amorphous In-Ga oxide (In:Ga = 1:2), O atom (bonded to 2 In and 1 Ga; 2.57 Å from the defect) at an O vacancy holding one H (charge +1; as H on metal; the missing O was bonded to 4 In; nearest metals In at 2.1 Å, In at 2.2 Å, In at 2.3 Å, Ga at 3.3 Å and In at 3.6 Å) | r2SCAN (remark: not checked against measurements; a learned potential made the glass; without the cell's charged background, about 0.2 eV higher per unit of positive charge; with the core hole its sign may differ) | initial-state O 1s core-level binding energy shift relative to the O average in the defect-free film: -0.03 eV | initial-state O 1s core-level shift (CLS) from the same atom's binding energy in the pristine structure: -0.11 eV